DFT results

crystal; symmetry; system; functional; remark; result
Co3NiSi8; R-3m; +1% uniaxial strain along [11-20]; DFT (PBE); -; "density of states within about 0.4 eV of the Fermi energy 0.280 states/eV per atom; energy difference ΔE with respect to the unstrained lattice 0.753 meV per atom; stress along the uniaxial loading direction (positive for tension) 1.941 GPa"
TaW3S2Se6; Pm; -0.75% uniaxial strain along [001]; r2SCAN meta-GGA; -; density of states within about 0.4 eV of the Fermi energy 0.234 states/eV per atom
ordered W0.125Mo0.875N; P3m1; -0.5% biaxial strain in the (0001) plane; DFT-LDA; -; density of states within about 0.4 eV of the Fermi energy 0.387 states/eV per atom
K2W3O9; P-3m1; -0.5% uniaxial strain along [11-20]; DFT (PBE); -; density of states within about 0.4 eV of the Fermi energy 0.164 states/eV per atom
Tl2VCS; P-6m2; no spin; DFT (PBE); -; density of states within about 0.4 eV of the Fermi energy 0.587 states/eV per atom
W3VS8; P-6m2; -; PBE+D3(BJ); -; "density of states within about 0.4 eV of the Fermi energy 0.157 states/eV per atom; spin polarisation near the Fermi level -22.56 %; largest single-site spin moment (m_max) 0.728 μ_B"
Fe4Pt5Ni7; P-4m2; +4.5% shear strain between [100] and [001]; DFT-LDA; -; "density of states within about 0.4 eV of the Fermi energy 0.959 states/eV per atom; spin polarisation near the Fermi level -48.05 %; largest single-site spin moment (m_max) 2.923 μ_B"
V6AlSiC4; P-6m2; -; PW91; -; density of states within about 0.4 eV of the Fermi energy 0.557 states/eV per atom
NiS; Cmc21; -; DFT (PBE); -; density of states within about 0.4 eV of the Fermi energy 0.991 states/eV per atom
IrIn6Sn2O8; Fm-3m; -; DFT (PBE); -; density of states within about 0.4 eV of the Fermi energy 0.141 states/eV per atom
Au2CuSn3; P63/mcm; +3% biaxial strain in the (0001) plane; rVV10; -; density of states within about 0.4 eV of the Fermi energy 0.377 states/eV per atom
As2AlB3N6; P3m1; at 8 GPa; PBE+D3(BJ); -; density of states within about 0.4 eV of the Fermi energy 0.178 states/eV per atom
V3Ga2N; P4132; -; DFT (PBE); -; density of states within about 0.4 eV of the Fermi energy 0.626 states/eV per atom
SnGe; Pm; -; DFT (PBEsol); -; density of states within about 0.4 eV of the Fermi energy 0.088 states/eV per atom
Si2GeSb4; P21/m; -; r2SCAN meta-GGA; -; density of states within about 0.4 eV of the Fermi energy 0.335 states/eV per atom
ordered Si3.5Ge0.5C3; R3m; -; rev-vdW-DF2; -; density of states within about 0.4 eV of the Fermi energy 0.131 states/eV per atom
Rb2ScTa2O8; P4/mmm; -; DFT (PBE); -; density of states within about 0.4 eV of the Fermi energy 0.363 states/eV per atom
LaIr3; R-3m; +3% uniaxial strain along [1-100], other dimensions held; DFT (PBEsol); doubtful: the cells may differ in a second way, such as a distortion that only some of them made, so their differences needn't come from the stated change; "density of states within about 0.4 eV of the Fermi energy 0.907 states/eV per atom; energy difference ΔE with respect to the unstrained lattice 13.49 meV per atom; stress along the uniaxial loading direction (positive for tension) 8.258 GPa"
Au5In; Pmm2; -; DFT (PBEsol); -; density of states within about 0.4 eV of the Fermi energy 0.309 states/eV per atom
ScNbFe4; P-6m2; -; r2SCAN meta-GGA; -; "density of states within about 0.4 eV of the Fermi energy 0.595 states/eV per atom; spin polarisation near the Fermi level 6.35 %; largest single-site spin moment (m_max) 2.439 μ_B"
CoAgAl2; P4/mmm; spins alternating (001) planes; DFT (PBEsol); -; "density of states within about 0.4 eV of the Fermi energy 0.377 states/eV per atom; largest single-site spin moment (m_max) 0.536 μ_B; energy relative to the ferromagnetically initialized state -2.53 meV per Co atom"
CoNiSi4; R-3m; +2% biaxial strain in the (10-10) plane; DFT (PBE); -; density of states within about 0.4 eV of the Fermi energy 0.218 states/eV per atom
Pt2Pd2GeSi; Cm; -1.2% uniaxial strain along [010]; r2SCAN meta-GGA; -; "density of states within about 0.4 eV of the Fermi energy 0.305 states/eV per atom; energy difference ΔE with respect to the unstrained lattice 0.702 meV per atom; stress along the uniaxial loading direction (positive for tension) -1.304 GPa"
Sr2Ag5Zn5; P6mm; +1% biaxial strain in the (0001) plane; DFT (PBE); doubtful; "density of states within about 0.4 eV of the Fermi energy 0.475 states/eV per atom; energy difference ΔE with respect to the unstrained lattice 1.196 meV per atom"